In3Cu2Co in Cmmm | DFT (r2SCAN) | G-modulus 47 GPa | modulus of elasticity in tension 121 GPa
FeZn2Li3O6 in C2/m | r²SCAN+U | G-modulus 60 GPa | modulus of elasticity in tension 154 GPa
Ir9Pt12Cu2Zn4 in P-31m | DFT (LDA) | G-modulus 117 GPa | modulus of elasticity in tension 309 GPa
Hf2LaN3 in P63mc | DFT (r2SCAN) | G-modulus 132 GPa | modulus of elasticity in tension 329 GPa
Sn3Ta2Ti4C4 in R3m | DFT (r2SCAN) | G-modulus 106 GPa | modulus of elasticity in tension 260 GPa
Hf3Lu8Se18 in C2/m | r²SCAN+D4 | G-modulus 29 GPa | modulus of elasticity in tension 70 GPa
GaFe10KGe2As2 in Pm | DFT (r2SCAN) | G-modulus 41 GPa | modulus of elasticity in tension 108 GPa
Bi2BeV2O9 in Cmc21 | r²SCAN+rVV10 | G-modulus 48 GPa | modulus of elasticity in tension 113 GPa
GeNbSe in P4/nmm | r²SCAN+rVV10 | G-modulus 40 GPa | modulus of elasticity in tension 99 GPa
indium antimonate in P4/m | DFT-PBEsol | G-modulus 29 GPa | modulus of elasticity in tension 78 GPa
CaY4Ge4Te in Pmmn | DFT (r2SCAN) | G-modulus 46 GPa | modulus of elasticity in tension 112 GPa
Cd3CaSb4O14 in R-3m | r²SCAN+rVV10 | G-modulus 97 GPa | modulus of elasticity in tension 247 GPa
La2Sr29O32 in C2/m | DFT (r2SCAN) | G-modulus 56 GPa | modulus of elasticity in tension 140 GPa
SrBa5O6 in C2/m | DFT (r2SCAN) | G-modulus 39 GPa | modulus of elasticity in tension 101 GPa
Bi6Cs2O3S6Cl2 in C2/m | r²SCAN+rVV10 | G-modulus 19 GPa | modulus of elasticity in tension 51 GPa
LiSi2BO6 in I-42d | DFT (r2SCAN) | G-modulus 56 GPa | modulus of elasticity in tension 133 GPa